Calculated properties

Nb2Be17 intermetallic in R-3m, (10-11) facet, slab: large | RPBE | adsorption energy of S by RPBE -2.57 eV
RaCu2BiSb in P4/nmm, (112) surface, slab: large | RPBE | adsorption energy of S by RPBE -0.89 eV
Mn11Sn8 intermetallic in Pnma, (001) facet | RPBE | adsorption energy of S by RPBE -1.77 eV
MgPd7As2 (magnesium palladium arsenide) in I4/mmm, (116) facet, slab: large | RPBE | adsorption energy of S by RPBE -1.219 eV
Li4PdSn intermetallic in P3m1, (11-20) facet | RPBE | adsorption energy of S by RPBE -2.58 eV
CaCu5 intermetallic in P6/mmm, (0001) facet, slab: large | RPBE (remark: relaxed again to a volume 9% larger than its try's) | adsorption energy of S by RPBE -1.99 eV
ScPd2Sn2 intermetallic in Pmmn | RPBE (remark: −1.54 eV and −1.49 eV on other faces) | adsorption energy of S by RPBE -2.06 eV
quadruple perovskite Ru4Cu3SrO12(100) slab, slab: large | RPBE | adsorption energy of S by RPBE 0.13 eV
epsilon1-copper germanide(001) slab | RPBE | adsorption energy of S by RPBE -0.702 eV
A15 PdV3(110) slab, slab: large | RPBE | adsorption energy of S by RPBE -3.37 eV
2H AlCu3 martensite | RPBE | adsorption energy of S by RPBE -0.953 eV
IrCu3 intermetallic in R-3m, (0001) facet, slab: large | RPBE | adsorption energy of S by RPBE -1.795 eV
SrCu4Si (strontium copper silicide) in Cmmm, (110) facet, slab: large | RPBE | adsorption energy of S by RPBE -2.39 eV
Zr2BeAs in P21/m, (100) surface, slab: large | RPBE | adsorption energy of S by RPBE -3.56 eV
Ti2NbPd intermetallic in Fm-3m, (100) facet, slab: large | RPBE | adsorption energy of S by RPBE -3.639 eV
UIr intermetallic in Cmcm, (010) facet | RPBE | adsorption energy of S by RPBE -1.692 eV